Simulation summary

When a self-trapped hole (STH) in C2H10N2O6P2Zn2 [P2_1/c] is calculated with r2SCAN+rVV10, the polaron binding energy is 0.74 eV, the energy level above the valence band maximum is 2.96 eV and the distortion energy E_dist is 2.22 eV.